Computed values

When the band of the symmetric C-H stretch of CH3 bonded to C (2 modes per cell) at the reacting site before the step O-H* + (O)2Hf(NEtMe)2* → (O)3Hf(NEtMe)* + HNEtMe (earlier: Hf(NEtMe)4 binds at O-H and loses NEtMe as HNEtMe, then the grafted group loses NEtMe as HNEtMe to another O-H) on amorphous SiO2 with 4.1 OH per nm² (1.5 nm² cell) is calculated with rev-vdW-DF2 (remark: not checked against measurements; one small patch, and a learned potential made the glass), the absolute IR intensity A per cell (E-field perpendicular to the surface) is 26 km/mol.